DFT results

Compound & Symmetry & System & Functional & Remark & Surface energy σ [J m-2] \\
\hline
Ta4InSe4S4 & F-43m & (001) surface, 10.4 Å film & PBEsol & - & 0.35 \\
tetragonal Ir2PtNiAl4 intermetallic & P4mm & (110) facet, 10.4 Å thin film & LDA & doubtful: it includes the strain energy of another functional's geometry & 1.98 \\
tetragonal zirconium ruthenium germanide Zr2RuGe2(100) & P4/mbm & 16.1 Å thin film & r2SCAN & - & 2.01 \\
YCrO3 & Pnma & (001) surface, 7.8 Å film & r2SCAN & not the ground state & 1.80 \\
hexagonal Ni3In intermetallic & P6_3/mmc & (0001) facet, 4.2 Å thin film & r2SCAN+SOC & - & 1.49 \\
monoclinic barium scandium gold selenide BaScAuSe3(010) & P2_1/m & 4.1 Å thin film & PET-MAD-S 1.6 (machine-learned potential) & - & 0.45 \\
tetragonal Rb(001) & I4/mmm & 16.0 Å thin film & MS1 & doubtful: it includes the strain energy of another functional's geometry & 0.09 \\
monoclinic SrPt2In2 intermetallic & C2/m & (110) facet, 12.1 Å thin film & r2SCAN+SOC & - & 1.00 \\
orthorhombic hafnium zirconium nitride Hf2ZrN(110) & Pnna & 9.4 Å thin film & r2SCAN+SOC & doubtful: it includes the strain energy of another functional's geometry & 2.25 \\
Ca3PtGa3Sn2 & P-62m & (10-10) surface, 12.5 Å film & PET-MAD-S 1.6 (machine-learned potential) & - & 0.77 \\
orthorhombic beryllium cadmium selenide BeCdSe2(100) & Pmn2_1 & 9.7 Å thin film & HISS & doubtful: it includes the strain energy of another functional's geometry & 0.32 \\
CuIn2Sb2 & P21/c & (001) surface, 11.2 Å film & HISS+SOC & doubtful: it includes the strain energy of another functional's geometry & 0.36 \\
tetragonal palladium telluride Pd4Te(001) & P-42_1c & 5.7 Å thin film & r2SCAN & - & 1.19 \\
Zr3FeAl3Si2 & P-62m & (10-10) surface, 11.4 Å film & PET-OMat-S (machine-learned potential) & - & 1.53 \\
orthorhombic CaNiIn2 intermetallic & Cmcm & (001) facet, 7.5 Å thin film & PBEsol & - & 1.19 \\
Pd2AuTe6 & P-31m & (10-10) surface, 12.3 Å film & PBEsol & - & 0.76 \\
BaMo3Te3 & P63/m & (0001) surface, 9.1 Å film & HSE06 & doubtful: it includes the strain energy of another functional's geometry & 0.69 \\
tetragonal manganese silicide MnSi2(001) & I4/mmm & 11.0 Å thin film & HISS & doubtful: it includes the strain energy of another functional's geometry & 1.37 \\
hexagonal magnesium zirconium selenide MgZrSe2(10-10) & P6_3/mmc & 9.6 Å thin film & HISS & doubtful: it includes the strain energy of another functional's geometry & 1.13 \\
tetragonal yttrium bismuth vanadium oxide YBiV2O8(100) & I-4m2 & 7.2 Å thin film & r2SCAN+rVV10 & - & 0.62 \\
monoclinic vanadium palladium nickel germanide VPd2NiGe2(100) & P2_1/m & 6.2 Å thin film & PBEsol & - & 1.13 \\
cubic sodium rhenium fluoride NaReF6(001) & Fm-3m & 12.6 Å thin film & SevenNet-0 (machine-learned potential) & - & 0.12 \\
tetragonal strontium silver gallium sulfide SrAg2GaS4(100) & I-42m & 13.5 Å thin film & r2SCAN & doubtful: the cells may differ in a second way, such as a distortion that only some of them made, so their differences needn't come from the stated change & 0.46 \\
tetragonal Zr3ZnIn2 intermetallic & P4/mmm & (110) facet, 4.4 Å thin film & MACE-MPA-0 (machine-learned potential) & - & 1.25 \\
Ag2CuAl2 & R3m & (11-20) surface, 7.1 Å film & SevenNet-l3i5 (machine-learned potential) & - & 0.93 \\
monoclinic silver lead bromide Ag2PbBr4(110) & C2/m & 12.7 Å thin film & LDA & doubtful: it includes the strain energy of another functional's geometry & 0.18 \\
Sr2ZnWO6 & I4/m & (100) surface, 5.5 Å film & PET-OMat-S+D3(BJ) (machine-learned potential) & - & 1.17 \\
ZnP2 & Pna21 & (010) surface, 5.1 Å film & PET-MAD-S 1.6 (machine-learned potential) & - & 0.93 \\
AgAl3 & Pmmn & (010) surface, 4.0 Å film & r2SCAN+rVV10 & doubtful: it includes the strain energy of another functional's geometry & 1.32 \\
Pt7Au2 & P-31m & (0001) surface, 6.9 Å film & EAM (force field) & - & 1.64 \\
trigonal rhodium germanide RhGe4(10-10) & P3_121 & 3.6 Å thin film & r2SCAN+rVV10 & - & 1.18 \\
tetragonal V4Fe5Ga intermetallic & P4/mmm & (110) facet, 4.0 Å thin film & PET-OMat-S (machine-learned potential) & - & 2.22 \\